First-principles data

MnCr2F8 in I-42m was studied in r²SCAN+U, where its average on-site force constant of Mn equals 132 N/m, its average on-site force constant of Cr equals 426 N/m and its average on-site force constant of F equals 141 N/m. Within r2SCAN meta-GGA, Mg3MoN4 in Pmn2_1 is found to have a temperature coefficient of the conduction band edge at 300 K (fixed lattice) of -0.24 meV/K, a fixed-lattice zero-point renormalisation of the conduction band edge of -230 meV and an electron–phonon renormalisation of the conduction band minimum at 300 K with fixed lattice parameters of -269 meV.